Calculated properties

When In9 Rh2(001) (P21/c) (9.7-Å-thick slab) is calculated with DFT-r2SCAN, the average DOS within approximately ±0.2 eV of the Fermi level is 0.422 states/eV per atom.
When ordered Hf1.5Ti0.5Pd (P4mm) is calculated with DFT-PBEsol, the average DOS within approximately ±0.2 eV of the Fermi level is 0.621 states/eV per atom, the G_Hill is 60.90 GPa, the VRH-averaged elastic modulus E is 160.8 GPa, the elastic modulus C11 is 234.4 GPa, the elastic modulus C12 is 96.84 GPa and the elastic modulus C13 is 127.3 GPa.
We ran vdW-DF3-opt1 on the (10-10) surface of Zr3IrRh2Zn3 (P-62m) (18.8 Å film) and found that its average DOS within approximately ±0.2 eV of the Fermi level is 0.749 states/eV per atom.
When BaPt2InSn (P21/m) is calculated with SCAN+rVV10, the average DOS within approximately ±0.2 eV of the Fermi level is 0.550 states/eV per atom.
We ran DFT-r2SCAN on As1 Ti2(001) (I4/mmm) (7.0-Å-thick slab) and found that its average DOS within approximately ±0.2 eV of the Fermi level is 1.158 states/eV per atom.
When a slab cut parallel to the (111) plane of Al2 B1 Ir6 (film thickness ~9 Å, plane indexed on the ordered lattice, Cd replacing the outermost Al atoms) is calculated with DFT-PBEsol, the average DOS within approximately ±0.2 eV of the Fermi level is 0.811 states/eV per atom.
We ran DFT-r2SCAN on Ag2 Ga1 S4 Sr1(100) (I-42m) (10.1-Å-thick slab) (remark: doubtful: the cells may differ in a second way, such as a distortion that only some of them made, so their differences needn't come from the stated change) and found that its average DOS within approximately ±0.2 eV of the Fermi level is 0.420 states/eV per atom.
We ran DFT-r2SCAN on ordered LaGa0.5Al2.5(010) (Amm2) (6.6-Å-thick slab) and found that its average DOS within approximately ±0.2 eV of the Fermi level is 0.774 states/eV per atom.
We ran DFT-r2SCAN on Pt2 Ru5(010) (Immm) (5.7-Å-thick slab) and found that its average DOS within approximately ±0.2 eV of the Fermi level is 1.224 states/eV per atom.
When ordered CoIn0.2Al0.8(110) (P4/mmm) (4.0-Å-thick slab) is calculated with DFT-r2SCAN, the average DOS within approximately ±0.2 eV of the Fermi level is 0.710 states/eV per atom, the spin polarisation near the Fermi level is -36.64 % and the largest local spin magnetic moment μ_spin is 1.684 μ_B.
We ran N12 on a slab cut parallel to the (100) plane of Sb5 Sc1 Y4 (approximately 14 Å thick, {310} in cubic notation) and found that its average DOS within approximately ±0.2 eV of the Fermi level is 0.209 states/eV per atom.
When Ga1 Nb1 Zr1 (P4/nmm) is calculated with OFR2, the average DOS within approximately ±0.2 eV of the Fermi level is 0.854 states/eV per atom.